Calculated properties

Crystal	Symmetry	Functional	Calculated minimum vertical band gap [eV]
LuZn3PAs2	P-6m2	PBE0@PBE	2.267